DFT results

With r²SCAN on HSE06 geometries, we obtain for the (F_O + Sc_Hf) complex in monoclinic HfO2 (charge -1, spin 1/2, on the O site with 3 Hf at a mean 2.08 Å, about C1 symmetry, nucleus: Hf with 7 O at 2.04 to 2.24 Å, 3.54 Å from the atom with the most spin) (remark: hardly checked against measurements for such a metal; the orbital term is left out, and may be large; the isotropic part lacks core polarization) an isotropic ¹⁷⁷Hf hyperfine coupling a of 9.47 MHz and an axial ¹⁷⁷Hf hyperfine coupling b (A∥ = a + 2b) of -0.33 MHz.